Calculated properties

formula; symmetry; case; theory; remark; result
tetragonal AlInLuZr; P4mm; -; DFT-PBEsol; -; min. optical phonon freq. at Γ (imag. as negative) 85.47 1/cm
tetragonal O12ReW3; I4mm; -; SevenNet-l3i5 (machine-learned potential); doubtful; min. optical phonon freq. at Γ (imag. as negative) 26.21 1/cm
rhombohedral As7BIn6; R3m; -; MACE-MPA-0 (machine-learned potential); -; min. optical phonon freq. at Γ (imag. as negative) 21.64 1/cm
tetragonal Al2FePd; P4/mmm; -; DFT-PBEsol; -; min. optical phonon freq. at Γ (imag. as negative) 147.3 1/cm
hexagonal BGaV2; P63/mmc; -; DFT-HSE06; -; min. optical phonon freq. at Γ (imag. as negative) 97.80 1/cm
monoclinic PbS6SnSr4; C2/m; -; PET-MAD-S 1.6 (machine-learned potential); -; min. optical phonon freq. at Γ (imag. as negative) -87.04 1/cm
Ti2RuC; P63/mmc; -; DFT-r2SCAN; -; min. optical phonon freq. at Γ (imag. as negative) 50.71 1/cm
trigonal Ga2NSb; P3m1; external pressure of 10 GPa; PET-OMat-S (machine-learned potential); -; min. optical phonon freq. at Γ (imag. as negative) 22.79 1/cm
trigonal S4Se4TiZr3; P3m1; -; rVV10; -; min. optical phonon freq. at Γ (imag. as negative) 11.70 1/cm
LuGeSi; Cmcm; -; DFT-PBEsol; -; min. optical phonon freq. at Γ (imag. as negative) 88.05 1/cm
monoclinic NiZn13; C2/m; -; DFT-PBEsol; -; min. optical phonon freq. at Γ (imag. as negative) 47.34 1/cm
tetragonal Ge4HfNi2Ti; P4mm; -; MACE-MPA-0 (machine-learned potential); -; min. optical phonon freq. at Γ (imag. as negative) 85.20 1/cm
tetragonal CaCoGe; P4/nmm; -; DFT-PBEsol; -; min. optical phonon freq. at Γ (imag. as negative) 129.2 1/cm
monoclinic C16H8Br2As2O2; P21/c; -; r2SCAN+D3(BJ); doubtful: the cells may differ in a second way, such as a distortion that only some of them made, so their differences needn't come from the stated change; min. optical phonon freq. at Γ (imag. as negative) -35.41 1/cm
KIn6; Pm-3m; -; DFT-HSE06; -; min. optical phonon freq. at Γ (imag. as negative) -37.63 1/cm
monoclinic IrV9; C2/m; -; PET-OMat-S (machine-learned potential); -; min. optical phonon freq. at Γ (imag. as negative) 144.1 1/cm
rhombohedral AsKLiTl; R3m; -; PET-OMAD-S (machine-learned potential); -; min. optical phonon freq. at Γ (imag. as negative) 76.51 1/cm
trigonal BaO8S2Sr; P-3m1; -; DFT (LDA); -; min. optical phonon freq. at Γ (imag. as negative) -72.99 1/cm
tetragonal GaIr4La2Pb3; P-4m2; -; SevenNet-0 (machine-learned potential); doubtful: it relaxed to a cell whose proportions differ from the given one's by over 8%; min. optical phonon freq. at Γ (imag. as negative) -40.71 1/cm
Ta2MoSi2; P4/mbm; -; DFT-HSE06; -; min. optical phonon freq. at Γ (imag. as negative) 96.08 1/cm
tetragonal AgAl2LiSe4; I-42m; -; PET-MAD-S 1.6 (machine-learned potential); -; min. optical phonon freq. at Γ (imag. as negative) 59.98 1/cm
trigonal BiGeI6Tl; P312; -; DFT-PBEsol; -; "min. optical phonon freq. at Γ (imag. as negative) 12.92 1/cm; average ε_∞ 6.812; zero-frequency electronic refractive index (directional average) 2.610"
tetragonal F6MoNb; P4/mmm; -; PET-OMat-S (machine-learned potential); -; min. optical phonon freq. at Γ (imag. as negative) -28.33 1/cm
orthorhombic AlCuTa; Imma; -; DFT-PBEsol; -; min. optical phonon freq. at Γ (imag. as negative) 113.5 1/cm
orthorhombic I4Li2Pb; Imma; -; PET-OMat-S (machine-learned potential); -; min. optical phonon freq. at Γ (imag. as negative) -127.1 1/cm
monoclinic C3Ti2Zr2; C2/m; -; PET-OMAD-S (machine-learned potential); -; min. optical phonon freq. at Γ (imag. as negative) 190.7 1/cm
tetragonal AsMgNaO4; I-4; -; DFT-PBEsol; -; "min. optical phonon freq. at Γ (imag. as negative) 143.3 1/cm; average ε_∞ 2.482; zero-frequency electronic refractive index (directional average) 1.575; extraordinary minus ordinary refractive index 0.014"
H4GeNBr3; R3; -; SevenNet-0+D3(BJ) (machine-learned potential); -; min. optical phonon freq. at Γ (imag. as negative) 35.86 1/cm
monoclinic C4H21NO6; P21/m; external pressure of 1 GPa; r2SCAN+D3(BJ); -; min. optical phonon freq. at Γ (imag. as negative) 44.66 1/cm
triclinic C10H8BrNO2S; P-1; -; SevenNet-0+D3(BJ) (machine-learned potential); doubtful: it relaxed to a cell whose proportions differ from the given one's by over 8%; min. optical phonon freq. at Γ (imag. as negative) -31.91 1/cm
orthorhombic Al5As3PSb; Imm2; -; DFT-PBEsol; -; min. optical phonon freq. at Γ (imag. as negative) 57.95 1/cm
cubic AsBi3Rh4Ti4; P-43m; -; PET-OMAD-S (machine-learned potential); -; min. optical phonon freq. at Γ (imag. as negative) 74.35 1/cm